Ca4MgTe2S3 (Imm2) was studied in LDA (remark: doubtful: the cell and its end members may not have kept one structure), where its energy of mixing from Ca4MgS5 and Ca4MgTe5 in the Immm structure equals 77.04 meV/atom.

Within SevenNet-l3i5+D3(BJ) (machine-learned potential), Ca4MgTe3S2 (#44) (remark: doubtful: the cell and its end members may not have kept one structure) is found to have an energy of mixing from Ca4MgS5 and Ca4MgTe5 in the Immm structure of 50.19 meV/atom.